First-principles data

binary-encounter-Bethe (BEB) theory on G0W0 levels//ωB97X-D3(BJ) run on gaseous Hf(NMe2)2(OH), name: bis(dimethylamido)(hydroxo)hafnium (remark: not checked against measurements) finished: electron-impact TICS at 8 eV = 0.674 Å², electron-impact TICS at 10 eV = 1.77 Å², electron-impact TICS at 12 eV = 3.04 Å², electron-impact TICS at 15 eV = 5.65 Å², electron-impact TICS at 20 eV = 11.0 Å², electron-impact TICS at 30 eV = 18.4 Å²
PBEsol ΔSCF on r2SCAN+rVV10 geometries run on Si0.5Ge0.5(100), with OH on each dimer's Si and H on its Ge, on alternate sides of the row, N atom (in C8H25HfN4; bonded to 2 C and Hf; one of 3 alike) of reacted Hf(NMe2)4 (turned into C8H25HfN4 (with H from the slab, on O)), coverage 0.82 per nm² (remark: its lab check passed, but had no case like this; one random arrangement of the alloy; other products may be lower) finished: N 1s core-level binding energy (CLBE, from the surface's pre-adsorption vacuum level, aligned to one measured peak) = 402.26 eV
HSE06 on r2SCAN geometries run on a-Ga-Zn-O (cation ratio Ga:Zn = 1:1), Ga atom (bonded to 4 O; to 5 O without the defect; 3.44 Å from the defect) at an O vacancy holding one H (charge +1; as H on metal; the missing O was bonded to 1 Ga and 2 Zn; nearest metals Zn at 2.0 Å, Ga at 2.1 Å, Zn at 2.3 Å, Ga at 2.9 Å and Ga at 3.2 Å) (remark: such values missed their lab check; a learned potential made the glass) finished: ⁷¹Ga C_Q = 19.0 MHz
PBEsol + Landauer transport run on Σ9 (221) twin boundary in B20 CoSi (remark: the same calculation in r2SCAN missed its lab check on pure metals' clean boundaries; sensitive to the cell, as the crystal has few channels; its magnetic state is unsure) finished: RA_↑ = 52.3 fΩ m², spin-down channel area-specific resistance = 52.3 fΩ m²
HSE06 on r2SCAN geometries run on amorphous Ga-Zn oxide (Ga:Zn = 1:2), O atom (bonded to 1 Ga and 3 Zn at 1.86 to 2.13 Å), defect-free, quenched sample 3 (remark: such values missed their lab check; a learned potential made the glass) finished: C_Q(¹⁷O) = 2.81 MHz
PBEsol run on elemental rhodium [#225], randomly placed S atoms on Rh sites, 2.9 defects per 100 lattice sites (remark: not fully relaxed) finished: d_min(S–S) = 3.16 Å, closest S···Rh contact = 2.25 Å, d_min(Rh–Rh) = 2.60 Å
r2SCAN on HSE06 geometries run on HfZrO4 [Pc], Cr on Hf's site, polar orthorhombic phase, Hf and Zr in alternate (001) planes, charge -2, spin 2, about C1 symmetry, nucleus: Cr with 5 O at 2.05 to 2.28 Å, part of the defect and with the most spin (remark: transition-metal guests' couplings missed their lab check; the orbital term is left out, and may be large; in a test radical the isotropic part was over 25% off the all-electron value) finished: A_iso(⁵³Cr) = 19.8 MHz, anisotropic hyperfine constant b of ⁵³Cr (A∥ = a + 2b) = -5.80 MHz
r2SCAN-D4/SMD//B3LYP-D4 run on aqueous reaction Si(OH)3(N(CH3)(SiH3)) + H3PO4 → SiH3(NHCH3) + Si(OH)3(OP(O)(OH)2), solutes in molecular (undissociated) form, 1 M in pure water, implicit solvation only (remark: checked against only a few measurements) finished: free energy of reaction ΔG_r (T = 25 °C) = -39.8 kJ/mol